DFT results

Within PBE0-D3(BJ)//ωB97X-D3(BJ), gaseous Ta(NtBu)H3 (name: (tert-butylimido)trihydridotantalum) (remark: not checked against measurements) is found to have a vertical ionization energy of 9.37 eV, an adiabatic ionization energy (the cation is rearranged) of 7.98 eV, a vertical electron affinity of 0.48 eV, an adiabatic electron affinity of 0.73 eV and an anion vertical detachment energy of 1.09 eV. Within CCSD(T)//ωB97X-D3(BJ), gaseous GaEtCl2 (name: dichloro(ethyl)gallium) is found to have a vertical ionization energy of 10.73 eV.